Computed values

TaSiC2 (P63mc), neutral C vacancy (next to 1 Si and 3 Ta), 32-atom cell, from the pure elements by PET-OMat-S (machine-learned potential) -> formation energy E_f 0.75 eV
TaWMo (I4mm), neutral H interstitial, 27-atom cell, from the pure elements by r2SCAN (remark: doubtful) -> formation energy E_f 0.27 eV
Y2TaNbO8 (C2), neutral O interstitial, 24-atom cell, from the pure elements by MACE-MPA-0 (machine-learned potential) -> formation energy E_f 1.45 eV
HfZrGe₂S₂ (P4mm), neutral Zr monovacancy, 24-atom cell, from the pure elements by TPSS (remark: doubtful: it includes the strain energy of another functional's geometry) -> formation energy E_f 3.75 eV
W₂Mo₂Se₇Te (P3m1), neutral W monovacancy (site 2 of 2), 36-atom cell, from the pure elements by PBE+D3(BJ) -> formation energy E_f 4.82 eV
Ga₆TeSe₅, neutral Se monovacancy (site 3 of 3) in a sheet, 36-atom cell, from the pure elements by MACE-MPA-0 (machine-learned potential) -> formation energy E_f 2.72 eV
AuIn₂ (Fm3̄m), neutral Au monovacancy, 24-atom cell, In-rich by MACE-MPA-0 (machine-learned potential) -> formation energy E_f 0.49 eV
BaAg₅ (P6/mmm), neutral Ag monovacancy (6-fold site), 36-atom cell, Ag-rich by PBEsol -> formation energy E_f 0.54 eV
In₂Ga₂SSe₃ (P3m1), neutral Se monovacancy (site 1 of 3), under +1% of biaxial strain in the (0001) plane (on the ordered crystal's own axes), 32-atom cell, from the pure elements by SevenNet-0+D3(BJ) (machine-learned potential) -> formation energy E_f 1.85 eV
Pb3GeSi3C5 (P3m1), neutral Pb vacancy (site 1 of 3), 36-atom cell, from the pure elements by PET-OMat-S (machine-learned potential) -> formation energy E_f 4.18 eV
VTi₃Si₄ (Pmmm), neutral Si-on-vanadium antisite, 32-atom cell, from the pure elements by r2SCAN -> formation energy E_f 1.19 eV
Si₂GeSn (P4̄m2), neutral Si-on-Sn antisite, 32-atom cell, from the pure elements by SevenNet-l3i5 (machine-learned potential) -> formation energy E_f -0.35 eV
Ga₂AlPAs₂ (Imm2), neutral Al-on-Ga antisite, 30-atom cell, from the pure elements by PET-OMat-S (machine-learned potential) -> formation energy E_f -0.33 eV
In₃AlO₆ (R3), neutral Al monovacancy, 40-atom cell, from the pure elements by PET-OMat-S (machine-learned potential) -> formation energy E_f 11.94 eV
Ni2SbTe2 (P63/mmc), neutral Te vacancy, 30-atom cell, from the pure elements by LDA (remark: doubtful: it includes the strain energy of another functional's geometry) -> formation energy E_f 2.23 eV
Pb₇S₆Se (C2/m), neutral S interstitial, 28-atom cell, from the pure elements by PBEsol (remark: doubtful: it includes the strain energy of another functional's geometry) -> formation energy E_f 0.84 eV
YGaAl₂N₄ (P4̄2m), neutral Y monovacancy, 32-atom cell, from the pure elements by PBE -> formation energy E_f 7.52 eV
In2ScGaO6 (R3), neutral In interstitial, 40-atom cell, from the pure elements by PBEsol -> formation energy E_f 5.95 eV
InGaPSb (R3m), neutral Ga monovacancy, 28-atom cell, from the pure elements by PBEsol -> formation energy E_f 0.58 eV
GeSi₅N₈ (Pm), neutral N monovacancy (site 8 of 8), 28-atom cell, from the pure elements by SevenNet-0 (machine-learned potential) -> formation energy E_f 5.49 eV
Zn₄SnSiO₈ (I4̄), neutral Zn monovacancy, 28-atom cell, from the pure elements by PBEsol -> formation energy E_f 6.24 eV
Hf3SSe2Te3 (P3m1), neutral Se-on-S antisite, 36-atom cell, from the pure elements by rev-vdW-DF2 -> formation energy E_f 0.54 eV
Ga₂AlP₂As (P3m1), neutral Al monovacancy, 24-atom cell, from the pure elements by MACE-MPA-0 (machine-learned potential) -> formation energy E_f 3.16 eV
La2Y3LuO9 (Cm), neutral Y vacancy (site 2 of 3), 30-atom cell, from the pure elements by PET-OMat-S (machine-learned potential) -> formation energy E_f 12.20 eV
rock-salt SnTe, neutral Te monovacancy, 32-atom cell, Sn-rich by PBE -> formation energy E_f 1.22 eV
SnSi₇ (P4̄3m), neutral Sn-on-Si antisite (next to 4 Si), 32-atom cell, Si-rich by LDA -> formation energy E_f -0.22 eV
Cu₂Al₃ (P1̄), neutral Cu monovacancy, 35-atom cell, Cu-rich by r2SCAN (remark: doubtful: it includes the strain energy of another functional's geometry) -> formation energy E_f 0.86 eV
InAlO₃ (R32), neutral In monovacancy, 40-atom cell, from the pure elements by revPBE (remark: doubtful: it includes the strain energy of another functional's geometry) -> formation energy E_f 6.39 eV
In2GaN3 (P3m1), neutral H interstitial, 36-atom cell, from the pure elements by PBEsol -> formation energy E_f 0.63 eV
GaAlP₂ (R3m), neutral P monovacancy (next to 3 Ga and 1 P), 28-atom cell, from the pure elements by rSCAN (remark: doubtful: it includes the strain energy of another functional's geometry) -> formation energy E_f 2.76 eV
Li2Mg4PtNi (R-3m), neutral Mg-on-Pt antisite, 32-atom cell, from the pure elements by PBE -> formation energy E_f 2.82 eV
SiGe (Cm), neutral Ge vacancy (site 2 of 3), 32-atom cell, Ge-rich by MACE-MPA-0 (machine-learned potential) -> formation energy E_f 2.24 eV